DFT results

According to r2SCAN+rVV10, Bi2HfO4S (P4/mmm) has a net magnetic moment of 0.00 μB per atom.

At the r2SCAN meta-GGA level, B2BeO4 (Pmn21) shows a formation energy of -2.62 eV per atom.

According to r2SCAN+rVV10, WSi4As2P4 (P21/m) (remark: without scattering by electrons; metallic, and in good metals electrons carry most of the heat; the lattice part leaves out scattering by electrons, so may be too high) has a lattice thermal conductivity along a at 300 K by the Boltzmann equation in r2SCAN of 51.72 W/(m K), a lattice thermal conductivity along b at 300 K by the Boltzmann equation in r2SCAN of 50.62 W/(m K), a lattice thermal conductivity along c at 300 K by the Boltzmann equation in r2SCAN of 1.66 W/(m K), a mean lattice thermal conductivity with one isotope of each element at 300 K by the Boltzmann equation in r2SCAN of 35.53 W/(m K) and a lattice thermal conductivity in r2SCAN with dispersion forces at 300 K in the best direction of 51.7 W/(m K).

At the r2SCAN meta-GGA level, B6Be12Ge (P1) shows a volume of 8.0 Å³ per atom.